crystal & symmetry & system & functional & result \\
\hline
(1 1 0) Al2 Cu1 surface & Immm & 11.3 Å film & EAM (force field) & specific surface energy 1.17 J/m² \\
Ti2GaAl & P4/mmm & - & DFT (PBE) & enthalpy of formation -0.44 eV atom⁻¹ \\